Computed values

crystal	symmetry	theory	bulk modulus [GPa]
gamma-NaAlO2	-	DFT (r2SCAN)	86
LiCu3O4	C2/m	r2SCAN+rVV10	114
CsRbSe (cesium rubidium selenide)	F-43m, #216	r2SCAN+rVV10	15
KCu2TaSe4 (potassium copper tantalum selenide)	Ama2, #40	DFT (r2SCAN)	22